Computed values

We ran scalar-relativistic Hartree-Fock on a single gas-phase pair of neutral O and W atoms (lowest electronic state found, classical scattering by the repulsive part of the potential, by centre-of-mass energy) (remark: not checked against measurements) and found that its transport cross-section σtr at E = 100 eV is 2.76 Å², its transport cross-section σtr at E = 300 eV is 1.74 Å², its transport cross-section σtr at E = 1000 eV is 0.917 Å² and its transport cross-section σtr at E = 3000 eV is 0.446 Å². When a single gas-phase pair of neutral Cl and Cr atoms (lowest electronic state found, classical scattering by the repulsive part of the potential, by centre-of-mass energy) is calculated with scalar-relativistic MP2 (remark: not checked against measurements), the transport cross-section σtr at E = 100 eV is 3.11 Å², the transport cross-section σtr at E = 300 eV is 1.85 Å², the transport cross-section σtr at E = 1000 eV is 0.921 Å² and the transport cross-section σtr at E = 3000 eV is 0.421 Å². When an isolated pair of neutral Pd and Bi atoms (lowest electronic state found, classical scattering by the repulsive part of the potential, by centre-of-mass energy) is calculated with scalar-relativistic PBE0 (remark: not checked against measurements), the transport cross-section σtr at E = 100 eV is 5.77 Å², the transport cross-section σtr at E = 300 eV is 3.82 Å², the transport cross-section σtr at E = 1000 eV is 2.20 Å² and the transport cross-section σtr at E = 3000 eV is 1.24 Å². When a single gas-phase pair of neutral C and Ta atoms (lowest electronic state found, classical scattering by the repulsive part of the potential, by centre-of-mass energy) is calculated with scalar-relativistic r2SCAN (remark: not checked against measurements), the transport cross-section σtr at E = 100 eV is 2.56 Å², the transport cross-section σtr at E = 300 eV is 1.56 Å², the transport cross-section σtr at E = 1000 eV is 0.780 Å² and the transport cross-section σtr at E = 3000 eV is 0.365 Å². We ran scalar-relativistic CCSD(T) on a single gas-phase pair of neutral Ne and Lu atoms (lowest electronic state found, classical scattering by the repulsive part of the potential, by centre-of-mass energy) (remark: not checked against measurements; less sure, as one determinant describes the pair poorly) and found that its transport cross-section σtr at E = 100 eV is 3.26 Å², its transport cross-section σtr at E = 300 eV is 1.91 Å², its transport cross-section σtr at E = 1000 eV is 1.01 Å² and its transport cross-section σtr at E = 3000 eV is 0.499 Å². When a single gas-phase pair of neutral C and In atoms (lowest electronic state found, classical scattering by the repulsive part of the potential, by centre-of-mass energy) is calculated with scalar-relativistic ωB97M-V (remark: not checked against measurements), the transport cross-section σtr at E = 100 eV is 2.68 Å², the transport cross-section σtr at E = 300 eV is 1.54 Å², the transport cross-section σtr at E = 1000 eV is 0.748 Å² and the transport cross-section σtr at E = 3000 eV is 0.325 Å². We ran scalar-relativistic MP2 on a single gas-phase pair of neutral Ag and Hf atoms (lowest electronic state found, classical scattering by the repulsive part of the potential, by centre-of-mass energy) (remark: not checked against measurements) and found that its transport cross-section σtr at E = 100 eV is 4.99 Å² and its transport cross-section σtr at E = 300 eV is 3.30 Å². We ran scalar-relativistic r2SCAN on a single gas-phase pair of neutral Li and Kr atoms (lowest electronic state found, classical scattering by the repulsive part of the potential, by centre-of-mass energy) (remark: not checked against measurements) and found that its transport cross-section σtr at E = 100 eV is 2.06 Å², its transport cross-section σtr at E = 300 eV is 0.991 Å², its transport cross-section σtr at E = 1000 eV is 0.395 Å² and its transport cross-section σtr at E = 3000 eV is 0.143 Å². We ran scalar-relativistic Hartree-Fock on a single gas-phase pair of neutral H and Ta atoms (lowest electronic state found, classical scattering by the repulsive part of the potential, by centre-of-mass energy) (remark: not checked against measurements) and found that its transport cross-section σtr at E = 100 eV is 1.20 Å², its transport cross-section σtr at E = 300 eV is 0.576 Å², its transport cross-section σtr at E = 1000 eV is 0.223 Å² and its transport cross-section σtr at E = 3000 eV is 0.0826 Å². When a single gas-phase pair of neutral O and F atoms (lowest electronic state found, classical scattering by the repulsive part of the potential, by centre-of-mass energy) is calculated with scalar-relativistic CCSD(T) (remark: not checked against measurements; the basis may hold a barely bound electron too tightly), the transport cross-section σtr at E = 100 eV is 1.33 Å², the transport cross-section σtr at E = 300 eV is 0.751 Å², the transport cross-section σtr at E = 1000 eV is 0.324 Å² and the transport cross-section σtr at E = 3000 eV is 0.114 Å². When a single gas-phase pair of neutral Si and As atoms (lowest electronic state found, classical scattering by the repulsive part of the potential, by centre-of-mass energy) is calculated with scalar-relativistic LDA (remark: not checked against measurements), the transport cross-section σtr at E = 100 eV is 3.25 Å², the transport cross-section σtr at E = 300 eV is 1.88 Å², the transport cross-section σtr at E = 1000 eV is 0.960 Å² and the transport cross-section σtr at E = 3000 eV is 0.445 Å². We ran scalar-relativistic PBE0 on a single gas-phase pair of neutral Ni and I atoms (lowest electronic state found, classical scattering by the repulsive part of the potential, by centre-of-mass energy) (remark: not checked against measurements) and found that its transport cross-section σtr at E = 100 eV is 4.31 Å², its transport cross-section σtr at E = 300 eV is 2.78 Å², its transport cross-section σtr at E = 1000 eV is 1.55 Å² and its transport cross-section σtr at E = 3000 eV is 0.817 Å². When an isolated pair of neutral Co and Ni atoms (lowest electronic state found, classical scattering by the repulsive part of the potential, by centre-of-mass energy) is calculated with scalar-relativistic LDA (remark: not checked against measurements), the transport cross-section σtr at E = 100 eV is 3.10 Å², the transport cross-section σtr at E = 300 eV is 1.96 Å², the transport cross-section σtr at E = 1000 eV is 1.06 Å² and the transport cross-section σtr at E = 3000 eV is 0.564 Å². We ran scalar-relativistic PBE0 on a single gas-phase pair of neutral S and Te atoms (lowest electronic state found, classical scattering by the repulsive part of the potential, by centre-of-mass energy) (remark: not checked against measurements) and found that its transport cross-section σtr at E = 100 eV is 4.44 Å², its transport cross-section σtr at E = 300 eV is 2.63 Å² and its transport cross-section σtr at E = 1000 eV is 1.34 Å². When a single gas-phase pair of neutral Kr and Tc atoms (lowest electronic state found, classical scattering by the repulsive part of the potential, by centre-of-mass energy) is calculated with scalar-relativistic ωB97M-V (remark: not checked against measurements), the transport cross-section σtr at E = 100 eV is 4.80 Å², the transport cross-section σtr at E = 300 eV is 3.03 Å², the transport cross-section σtr at E = 1000 eV is 1.63 Å² and the transport cross-section σtr at E = 3000 eV is 0.849 Å². We ran scalar-relativistic LDA on a single gas-phase pair of neutral As and Ta atoms (lowest electronic state found, classical scattering by the repulsive part of the potential, by centre-of-mass energy) (remark: not checked against measurements) and found that its transport cross-section σtr at E = 100 eV is 4.61 Å², its transport cross-section σtr at E = 300 eV is 2.97 Å², its transport cross-section σtr at E = 1000 eV is 1.68 Å² and its transport cross-section σtr at E = 3000 eV is 0.945 Å².